## amorphous InGaZnO4 of low density (5.53 g/cm³), O atom (neighbours Ga at 1.84 Å (which has 4 O), Zn at 1.96 Å (4 O), In at 2.16 Å (5 O), Zn at 2.18 Å (5 O)), defect-free, quenched sample 6
r2SCAN ΔSCF results
remark: not checked against measurements; a learned potential made the glass
ΔBE(O 1s) relative to the O mean in the defect-free film: 0.22 eV